Ca2RhGaN [P4/mmm] by PET-OMat-S (machine-learned potential) → average volume per atom 19 Å3/atom